Calculated properties

RaAgO2 (P4/mmm); r²SCAN; main component Vzz of the EFG tensor at Ag 11.8 ×10²¹ V/m²; ηQ(Ag) 0.00; main component Vzz of the EFG tensor at Ra -28.1 ×10²¹ V/m²; ηQ(Ra) 0.00; main component Vzz of the EFG tensor at O 17.3 ×10²¹ V/m²; ηQ(O) 0.21
In2Ge3Br8 (C2/m); r²SCAN+rVV10; main component Vzz of the EFG tensor at In -3.07 ×10²¹ V/m²; ηQ(In) 0.05; In quadrupolar coupling constant CQ (absolute value) 57.4 MHz; position of the highest-frequency peak in the indium NQR spectrum 9.56 MHz
K2Ag2NpTe4 (C2/m); r²SCAN+rVV10; main component Vzz of the EFG tensor at K -0.33 ×10²¹ V/m²; ηQ(K) 0.32; K quadrupolar coupling constant CQ (absolute value) 0.488 MHz; position of the highest-frequency peak in the potassium NQR spectrum 0.248 MHz; main component Vzz of the EFG tensor at Ag -0.96 ×10²¹ V/m²; ηQ(Ag) 0.73
Sr2Rh2Zn15 (R-3m); r²SCAN; main component Vzz of the EFG tensor at Sr -0.84 ×10²¹ V/m²; ηQ(Sr) 0.00; Sr quadrupolar coupling constant CQ (absolute value) 6.22 MHz; position of the highest-frequency peak in the strontium NQR spectrum 1.04 MHz
Sr3Pd2Sn4 (C2/m); r²SCAN; main component Vzz of the EFG tensor at Pd 13.9 ×10²¹ V/m²; ηQ(Pd) 0.23; Pd quadrupolar coupling constant CQ (absolute value) 222 MHz; position of the highest-frequency peak in the palladium NQR spectrum 65.8 MHz
LaMg5Zn2 (Immm); r²SCAN; main component Vzz of the EFG tensor at La 8.51 ×10²¹ V/m²; ηQ(La) 0.33; La quadrupolar coupling constant CQ (absolute value) 42.4 MHz; position of the highest-frequency peak in the lanthanum NQR spectrum 8.98 MHz; main component Vzz of the EFG tensor at Zn 1.87 ×10²¹ V/m²; ηQ(Zn) 0.39
C17H17BrO4 (P-1); r²SCAN+rVV10; main component Vzz of the EFG tensor at Br 73.6 ×10²¹ V/m²; ηQ(Br) 0.13; Br quadrupolar coupling constant CQ (absolute value) 549 MHz; position of the highest-frequency peak in the bromine NQR spectrum 276 MHz
MgPdAl3 (Pnma); r²SCAN; main component Vzz of the EFG tensor at Mg 1.22 ×10²¹ V/m²; ηQ(Mg) 0.12; Mg quadrupolar coupling constant CQ (absolute value) 5.85 MHz; position of the highest-frequency peak in the magnesium NQR spectrum 1.75 MHz; main component Vzz of the EFG tensor at Pd -3.81 ×10²¹ V/m²; ηQ(Pd) 0.90
ZnSnF6 (P-31c); r²SCAN; main component Vzz of the EFG tensor at Zn -1.28 ×10²¹ V/m²; ηQ(Zn) 0.00; Zn quadrupolar coupling constant CQ (absolute value) 3.76 MHz; position of the highest-frequency peak in the zinc NQR spectrum 1.13 MHz; main component Vzz of the EFG tensor at Sn -1.54 ×10²¹ V/m²; ηQ(Sn) 0.00
K2RhAgH6 (P-3m1); r²SCAN; main component Vzz of the EFG tensor at K 2.55 ×10²¹ V/m²; ηQ(K) 0.00; K quadrupolar coupling constant CQ (absolute value) 3.72 MHz; position of the highest-frequency peak in the potassium NQR spectrum 1.86 MHz; main component Vzz of the EFG tensor at Rh 3.69 ×10²¹ V/m²; ηQ(Rh) 0.00
SrMg2In6 (Immm); r²SCAN; main component Vzz of the EFG tensor at Sr 3.28 ×10²¹ V/m²; ηQ(Sr) 0.54; Sr quadrupolar coupling constant CQ (absolute value) 24.2 MHz; position of the highest-frequency peak in the strontium NQR spectrum 3.94 MHz; main component Vzz of the EFG tensor at Mg -0.64 ×10²¹ V/m²; ηQ(Mg) 0.05
CaCuZn2 (Cmcm); r²SCAN; main component Vzz of the EFG tensor at Ca 1.88 ×10²¹ V/m²; ηQ(Ca) 0.56; Ca quadrupolar coupling constant CQ (absolute value) 1.85 MHz; position of the highest-frequency peak in the calcium NQR spectrum 0.384 MHz; main component Vzz of the EFG tensor at Cu 4.26 ×10²¹ V/m²; ηQ(Cu) 0.35